## Pb4Cd2Se3Te3 (Cm), neutral Pb vacancy (V_Pb) (site 2 of 4), 36 atoms per supercell, pure elements as reference
PET-OMat-S (machine-learned potential) results
ΔEf: 1.25 eV

## Y4Ga2N (I4/mmm), (001) surface, 7.4 Å film
HSE results
N(E) within ~0.2 eV of EF: 0.475 states/eV per atom

## ordered MoS1.5Se0.5 (Pmc21), 2D sheet, 2 monolayers
DFT-LDA results
remark: doubtful
electron affinity: 4.75 eV

## IrPt2, slab cut parallel to the (10-10) plane, approx. thickness: 12 Å, orientation: {211} (parent cubic basis)
HSE results
computed band gap: 0.00 eV

## SrYPb6 (Fm-3m), Sn-on-Pb substitution (Sn_Pb), on 1 of 24 sublattice sites
LAK results
remark: doubtful: it includes the strain energy of another functional's geometry
ΔE_sub: 0.12 eV

## ZrP2O6F2 (P-3m1), 2D sheet, 2 monolayers
OFR2 results
electron affinity: 3.43 eV

## V4FeGe3(100) (I4/mcm), slab thickness = 9.4 Å
GGA-PBEsol results
surface energy σ: 2.78 J/m2

## Cu2HfS3 (C2/m)
r²SCAN results
E_form: -1.04 eV atom⁻¹

## CaY2ZrP4 (P2/m), Ti-on-Zr substitution (Ti_Zr), on 1 of 4 sublattice sites
r²SCAN results
cell length a: 6.788 angstrom
length of lattice vector b: 3.941 angstrom
cell length c: 6.880 angstrom
mean distance between the dopant and its 6 nearest neighbours: 2.650 angstrom
volumetric strain based on volume per atom: -0.969 %

## NaICl2(10-10) (P63/mmc), slab thickness = 3.8 Å
DFT-LDA results
valence band maximum below the vacuum level: 5.91 eV

## Ba2CaRuO6(110) (Fm-3m), slab thickness = 5.9 Å
HISS results
remark: not the ground state
computed band gap: 2.64 eV

## BaCa3Rh8In4 (R-3m)
GGA-PBEsol results
E_form: -0.26 eV atom⁻¹

## G-phase Ti6Ni7Al16
r2SCAN+rVV10 results
E_form: -0.60 eV atom⁻¹

## Hf8B5C3 (I4/mmm)
DFT-LDA results
computed band gap: 0.00 eV

## ordered SrSi0.25Ge0.75 (Pmm2), Ga-on-Ge substitution (Ga_Ge) (site 1 of 3), on 1 of 12 sublattice sites
SG4 results
N(E) within ~0.4 eV of EF: 0.414 states/eV per atom

## MgIn8Bi6 (R-3), Pb-on-Bi substitution (Pb_Bi), on 1 of 12 sublattice sites
r²SCAN results
ΔE_sub: 0.06 eV